Calculated properties

## SC16 AlAs
DFT-r2SCAN results
GH: 50.28 GPa
Young's modulus E in the Hill approximation: 122.7 GPa
energy relative to wurtzite: 172.5 meV per atom
Voigt-Reuss-Hill Poisson ratio ν_VRH: 0.220
Vickers hardness (empirical model): 7.592 GPa
measured: AlAs (F-43m): shear modulus = 44 GPa, Young's modulus = 116 GPa, microindentation hardness = 4.8 GPa; AlAs (zincblende, F-43m): Poisson's ratio = 0.3

## MoAg (#65), under uniaxial strain of -1.2% in the [100] direction
DFT (LDA) results
DOS near EF (about ±0.2 eV): 0.653 states/eV per atom
average vF: 5.864 10⁵ m/s

## Sr2RuSnO6 (P4/mmm)
DFT-r2SCAN results
remark: doubtful
highest spin moment of any atom: 1.456 μB

## PdAu6AgIn2 (#156)
SevenNet-l3i5 (machine-learned potential) results
remark: without LO-TO splitting
highest phonon wavenumber at q = 0 (without LO–TO splitting): 155 cm-1

## Pb2TeS (R-3m), +1% uniaxial strain along [11-20]
DFT-PBE results
calculated band gap: 0.51 eV

## cubic HfO2 (#225)
HSE03 results
calculated minimum direct band gap: 5.126 eV
measured: HfO2 (phase not stated): smallest direct gap = 5.9 eV

## In5PAs4 (I-4m2)
GFN1-xTB (tight binding) results
remark: without LO-TO splitting
highest phonon wavenumber at q = 0 (without LO–TO splitting): 334 cm-1

## chalcopyrite MgSiP2, under uniaxial strain of -0.8% in the [001] direction
SCAN results
harmonic mean of the directional hole effective masses: 0.366 m0
E(ε) − E(0): 0.175 meV per atom
axial stress under uniaxial loading (tensile positive): -0.330 GPa

## AuBi4 (#68), at the lattice parameters of AuSn4
DFT-PBE results
average nearest-neighbor distance: 2.936 angstrom
Bi-site bond length averaged over the 4 nearest neighbours: 3.005 angstrom

## Os2B3C (#31), pressurized to 8 GPa
DFT-PBE results
DOS near EF (about ±0.4 eV): 0.354 states/eV per atom

## HfZrN2 (#187)
TPSS results
remark: doubtful
average vF: 4.906 10⁵ m/s

## Ga2AlPAs2 (#156)
DFT-PBEsol results
calculated band gap: 1.02 eV

## LaSb5O12 (#166), +2.4% equibiaxial strain in (0001)
HSEsol results
calculated minimum direct band gap: 4.381 eV

## Hg2AsI (#160), +1.6% equibiaxial strain in (0001)
DFT-PBEsol results
a-axis lattice constant: 4.573 angstrom
c: 22.65 angstrom
density ρ: 7.323 g/cc
average nearest-neighbor distance: 2.689 angstrom
smallest first-neighbour distance of arsenic: 2.530 angstrom
longest As bond length in the first coordination shell: 2.642 angstrom

## TiSn3S7Se (#156)
DFT-HSE06 results
calculated minimum direct band gap: 0.985 eV

## LaIr3GeSi (P6/mmm)
DFT-PBE results
remark: doubtful
DOS near EF (about ±0.4 eV): 0.292 states/eV per atom